Formula & Symmetry & System & Method & Remark & Result \\
\hline
cubic Si & Fd$\bar{3}$m, No. 227 & Si vacancy at the Lomer dislocation, Burgers vector 1/2⟨110⟩, line along ⟨110⟩, glide plane (001), core structure: 5/7 ring, one defect per 15.4 Å of line & DFT-r2SCAN & this method missed its lab check; the crystal between the cell's cores is strongly sheared & binding energy to the dislocation (positive if they attract, charge 0) 2.09 eV \\
SiC & P63mc & interstitial H at the Si core of the basal 90° Shockley partial, 4H polytype, Burgers vector 1/3⟨1-100⟩, line along ⟨11-20⟩, glide plane (0001), core structure: glide set, with the single-period reconstruction, one defect per 12.3 Å of line & HSE06 on r²SCAN geometries & the same calculation in r2SCAN missed its lab check in Si; the clean core has a lower form, which was corrected for & binding energy to the dislocation (positive if they attract, Fermi level 0.76 eV above the valence band) 1.42 eV; binding energy to the dislocation (positive if they attract, Fermi level 2.61 eV above the valence band) 1.14 eV \\
cubic GaAs & F$\bar{4}$3m, No. 216 & As-core 90° Shockley partial with As on the Ga site,, Burgers vector 1/6⟨112⟩, line along ⟨110⟩, glide plane (111), core structure: glide set, with the double-period reconstruction, one defect per 16.0 Å of line & DFT-r2SCAN & this method missed its lab check in Si & binding energy to the dislocation (positive if they attract, charge 0) 1.14 eV \\